AgIn2 in Fm-3m was studied in SOGGA (remark: doubtful), where its density of states within about 0.4 eV of the Fermi level equals 0.348 states/eV per atom.
Sc₃CoAu₂ intermetallic in P4/mmm, #123 was studied in r2SCAN, where its density of states within about 0.4 eV of the Fermi level equals 0.601 states/eV per atom, its spin polarisation near the Fermi level equals 6.10 % and its largest spin moment on one atom equals 1.427 μB.
Within LDA, neutral gold on the zinc site (Au(Zn)) in Y₄Au₃Zn intermetallic in P4/mmm, #123 (cell size N_atoms = 32) is found to have a density of states within about 0.4 eV of the Fermi level of 0.736 states/eV per atom.
Within r2SCAN, a copper substitutional on silver (Cu(Ag)) in W₄Ag intermetallic in I4/m, #87 (1/5 substitution) is found to have a density of states within about 0.4 eV of the Fermi level of 0.720 states/eV per atom.
Within HSE12s, neutral scandium on the zinc site (Sc(Zn)) in Sc₂Zn₂Sn intermetallic in P4/mbm, #127 (cell size N_atoms = 30) is found to have a density of states within about 0.4 eV of the Fermi level of 0.400 states/eV per atom.
Within HSE06, Ti₃ZnN (titanium zinc nitride) in P6₃/mmc, #194 is found to have a density of states within about 0.4 eV of the Fermi level of 0.282 states/eV per atom.
Within PBEsol, a nickel substitutional on palladium (Ni(Pd)) in Y₂Pd₂In intermetallic in P4/mbm, #127 (1/12 substitution) is found to have a density of states within about 0.4 eV of the Fermi level of 0.599 states/eV per atom.
Within TM, As₂MgPd₇Sb₂ in C2/m, #12 is found to have a density of states within about 0.4 eV of the Fermi level of 0.449 states/eV per atom.
Within optB86b-vdW, Nb₆MoMn intermetallic in Cmmm, #65 is found to have a density of states within about 0.4 eV of the Fermi level of 0.921 states/eV per atom.
Within LDA, an indium substitutional on gallium (In(Ga)) in Ti₃MoGa₂ intermetallic in P4/mmm, #123 (1/8 substitution) is found to have a density of states within about 0.4 eV of the Fermi level of 0.740 states/eV per atom.
A neutral V interstitial in TaV3Te8 in P-6m2 (36-atom cell) was studied in r²SCAN+D3(BJ), where its density of states within about 0.4 eV of the Fermi level equals 0.489 states/eV per atom, its spin polarisation near the Fermi level equals 55.65 %, its net spin moment of the cell equals 16.41 μB and its largest spin moment on one atom equals 2.372 μB.
TiCoAs (titanium cobalt arsenide) in Pnma, #62 was studied in HSE06, where its density of states within about 0.4 eV of the Fermi level equals 0.249 states/eV per atom.
Within GAM, Zr₂Sn intermetallic in I4/mmm, #139 (remark: doubtful: the average over energy may be far from the value at the Fermi level itself, and can even change the other way) is found to have a density of states within about 0.4 eV of the Fermi level of 0.852 states/eV per atom.
Within PBEsol, an antimony substitutional on aluminum (Sb(Al)) (site 3 of 3) in RuAl₆ intermetallic in Cmcm, #63 (1/24 substitution) is found to have a density of states within about 0.4 eV of the Fermi level of 0.320 states/eV per atom.
Within r²SCAN+rVV10, TiTaV₂O₆ (titanium tantalum vanadium oxide) in R3, #146 (remark: doubtful: the average over energy may be far from the value at the Fermi level itself, and can even change the other way) is found to have a density of states within about 0.4 eV of the Fermi level of 0.353 states/eV per atom.
An arsenic substitutional on selenium (As(Se)) (site 2 of 4) in NbMo₃Se₈ (niobium molybdenum selenide) in P-6m2, #187 (1/24 substitution) was studied in GFN1-xTB (tight binding) (remark: doubtful: it relaxed to a cell whose proportions differ from the given one's by over 8%), where its density of states within about 0.4 eV of the Fermi level equals 0.500 states/eV per atom.
Within vdW-DF2, TiPdTe₄ (titanium palladium telluride) in P-3m1, #164 is found to have a density of states within about 0.4 eV of the Fermi level of 0.681 states/eV per atom.
Ba₂Au₂Al₆Si₃ (barium gold aluminum silicide) in I4mm, #107 was studied in r2SCAN, where its density of states within about 0.4 eV of the Fermi level equals 0.300 states/eV per atom.
Sc₂AgAuAl₂ intermetallic in P3, #143 was studied in HISS, where its density of states within about 0.4 eV of the Fermi level equals 0.206 states/eV per atom.
A neutral vacant sulfur site (Va(S)) (site 2 of 2) in NiAgS₄ (nickel silver sulfide) in P2/c, #13 (cell size N_atoms = 24) was studied in vdW-DF-cx, where its density of states within about 0.4 eV of the Fermi level equals 0.488 states/eV per atom.
Within PBEsol, an aluminum substitutional on zinc (Al(Zn)) in As₂CuO₂Y₂Zn in P-4m2, #115 (1/4 substitution) is found to have a density of states within about 0.4 eV of the Fermi level of 0.185 states/eV per atom.
Within PBEsol, a neutral helium interstitial (Heᵢ) in CrPd₉Au₂ intermetallic in P4/mmm, #123 (cell size N_atoms = 24) (remark: not the ground state) is found to have a density of states within about 0.4 eV of the Fermi level of 1.148 states/eV per atom, a spin polarisation near the Fermi level of 20.26 %, a net spin moment of the cell of 5.332 μB and a largest spin moment on one atom of 2.529 μB.
Within r²SCAN+SOC, Sc₄IrPt₂Zn intermetallic in R-3m, #166 is found to have a density of states within about 0.4 eV of the Fermi level of 0.497 states/eV per atom.
A neutral H interstitial in HfPt4Se10 in P-3m1 (45-atom cell) was studied in mBEEF, where its density of states within about 0.4 eV of the Fermi level equals 0.155 states/eV per atom.
Within GAM, Mo6CoIr in Pm-3 is found to have a density of states within about 0.4 eV of the Fermi level of 1.071 states/eV per atom, a spin polarisation near the Fermi level of -9.55 % and a largest spin moment on one atom of 1.769 μB.
Within r²SCAN+D3(BJ)-ATM+SOC, a neutral vacant silver site (Va(Ag)) (next to 6 Ag, 2 Au and 4 Pt) in PtAuAg₂ intermetallic in Pmm2, #25 (cell size N_atoms = 32) is found to have a density of states within about 0.4 eV of the Fermi level of 0.402 states/eV per atom.
Within AM05, a neutral vacant zinc site (Va(Zn)) (next to 4 Pt and 4 Zn) in La₂Pt₅Zn₅ intermetallic in Pmmm, #47 (cell size N_atoms = 24) is found to have a density of states within about 0.4 eV of the Fermi level of 0.451 states/eV per atom.
Within r2SCAN, a neutral vacant aluminum site (Va(Al)) in TiVAl₂ intermetallic in P4/mmm, #123 (cell size N_atoms = 36) is found to have a density of states within about 0.4 eV of the Fermi level of 0.751 states/eV per atom.
A nitrogen substitutional on carbon (N(C)) (next to 6 Ta) in TaNbC₂ (tantalum niobium carbide) in R-3m, #166 (x_N = 6.25%) was studied in r2SCAN, where its density of states within about 0.4 eV of the Fermi level equals 0.319 states/eV per atom.
Within r²SCAN+SOC, ZrTa₃V₈ intermetallic in P3m1, #156 is found to have a density of states within about 0.4 eV of the Fermi level of 1.149 states/eV per atom.
Within PBEsol, a neutral Zr vacancy (11-fold site) in Zr6SnBi2 in P31m (27-atom cell) is found to have a density of states within about 0.4 eV of the Fermi level of 0.613 states/eV per atom.
Nb₃Te₄ (niobium telluride) in P6₃/m, #176 was studied in HSE06, where its density of states within about 0.4 eV of the Fermi level equals 0.292 states/eV per atom.